Simulation summary

The (110) surface plane of ScAlN2 [P4/nmm] (10.8 Å thick) was studied in optB88-vdW, where its IP equals 4.01 eV.

Within r²SCAN+rVV10, the (110) surface plane of InNbO4 [C2/m] (11.1 Å thick) is found to have an IP of 7.25 eV.

Within HSE12s, a (11-20) film of In4P3Sb (about 11 Å thick ({110} on the underlying cubic axes)) is found to have an IP of 5.20 eV.

The (100) surface of Cs2CaClI3 [Immm] (10.7 Å film) was studied in mBEEF, where its IP equals 5.90 eV.

The (110) surface plane of RbKNaSb [F-43m] (8.6 Å thick) was studied in TASK, where its IP equals 1.68 eV.

Within DFT-HSE06, the (11-20) surface plane of Ga3AlN4 [R3m] (4.7 Å thick) is found to have an IP of 6.10 eV.

Within DFT-PBEsol, the (100) surface of Sb2OS2 [Cmc21] (5.8 Å film) (remark: doubtful: the cells may differ in a second way, such as a distortion that only some of them made, so their differences needn't come from the stated change) is found to have an IP of 5.16 eV.

Within mBEEF, the (010) surface plane of Rb2AgCl7 [C2/m] (13.7 Å thick) is found to have an IP of 7.38 eV.

The (11-20) surface plane of Mg2Cd3SSe4 [R3m] (8.4 Å thick) was studied in DFT-PBEsol, where its IP equals 5.94 eV.

The (100) surface plane of Pb5STe4 [C2/m] (12.9 Å thick) was studied in DFT-PBEsol, where its IP equals 4.95 eV.

A sheet of SnSSe [P6_3mc] (3L) was studied in rev-vdW-DF2 (remark: doubtful), where its IP equals 6.52 eV.

The (010) surface plane of In3Ga2P5 [Imm2] (10.1 Å thick) was studied in HSEsol, where its IP equals 5.46 eV.

Within DFT-HSE06, a sheet of ScGe2Sb3Te8 [Cm] (1-layer slab) (remark: doubtful) is found to have an IP of 4.65 eV.

Within HSE06+D3, a sheet of Sn2S3Se [P-1] (1-layer slab) is found to have an IP of 7.07 eV.

The (11-20) surface plane of CsICl6 [R-3m] (15.0 Å thick) was studied in DFT (LDA), where its IP equals 7.29 eV.

Within HSE03, the (100) surface plane of SrCu2SiS4 [I-42m] (6.1 Å thick) is found to have an IP of 5.59 eV.

Within MS-B86bl, the (110) surface plane of BaScAgS2Se [Cmcm] (7.7 Å thick) is found to have an IP of 4.43 eV.

Within HSE03, the (001) surface plane of CaBi2O4 [C2/m] (18.3 Å thick) is found to have an IP of 6.15 eV.

The (11-20) surface plane of InSnBr3 [R3c] (8.0 Å thick) was studied in DFT-HSE06, where its IP equals 6.09 eV.

The (110) surface plane of BaCa3Ge2 [Pmc2_1] (8.6 Å thick) was studied in TM, where its IP equals 2.47 eV.

A sheet of δ-GaSe [P6_3mc] (1-layer slab) was studied in r²SCAN+D3(BJ), where its IP equals 6.06 eV. Experiment gives GaSe (phase not stated) an ionisation energy of 5.4 eV.

Within HISS, the (110) surface plane of SrSbS2I [P2_1/m] (12.6 Å thick) is found to have an IP of 6.74 eV.

Within DFT-HSE06, the (11-20) surface plane of SrAlSiH [P3m1] (16.8 Å thick) is found to have an IP of 4.31 eV.

The (100) surface plane of In4PAs3 [Pmn2_1] (8.5 Å thick) was studied in DFT-HSE06, where its IP equals 5.39 eV.

Within HSE12s, the (0001) surface plane of Li2NiO2 [P-3m1] (14.8 Å thick) is found to have an IP of 4.35 eV.

Within DFT-PBEsol, the (100) surface of RbAuS2 [Cmcm] (5.7 Å film) is found to have an IP of 4.01 eV.

Within r²SCAN+rVV10, the (010) surface plane of In3AlN2As2 [Cm] (7.3 Å thick) is found to have an IP of 4.94 eV.

The (001) surface plane of FeAuSb4 [P2_1/c] (12.9 Å thick) was studied in HSE12, where its IP equals 4.27 eV.

The (11-20) surface plane of BeZn3S2Se2 [R3m] (5.7 Å thick) was studied in DFT-r2SCAN, where its IP equals 6.22 eV.

Within SG4, the (001) surface plane of Y2Se3 [Fddd] (12.1 Å thick) is found to have an IP of 5.10 eV.

Within WC, the (11-20) surface plane of InAlAsSb [P3m1] (8.6 Å thick) is found to have an IP of 4.90 eV.

Within PBEsol+D3(BJ), a sheet of Sn3GeSSe7 [Cm] (2L) (remark: doubtful) is found to have an IP of 5.74 eV.